Computed values

## otherwise bare GaAs(110), reaction Al(CH3)2* → AlCH3* + CH3(g) (desorption of a radical) at a surface As atom, cell cross-section 1.35 nm² parallel to the surface
HSE06-D3(BJ)//r2SCAN+rVV10 results
remark: not checked against measurements
energy of desorption: 3.13 eV

## otherwise clean InAs(001) with the β2(2×4) reconstruction, reaction H* → H(g) (desorption of a radical) at a surface As atom, a neighbouring As bears nothing, the dimer is a top one, 2.96 nm² cell
RPBE//r2SCAN+rVV10 results
remark: not checked against measurements
energy of desorption: 1.79 eV

## otherwise bare InSb(110), reaction CH3* → CH3(g) (desorption of a radical) at a surface In atom, with a bare neighbouring Sb atom, 1.80 nm² surface cell
r2SCAN+rVV10 results
remark: not checked against measurements
energy of desorption: 1.17 eV

## H-terminated AlN(000-1), reaction H* → H(g) (desorption of a radical) at a surface N atom, three out of four top-layer atoms carry H, 1.00 nm² simulation cell
rev-vdW-DF2//r2SCAN+rVV10 results
remark: not checked against measurements
energy of desorption: 4.78 eV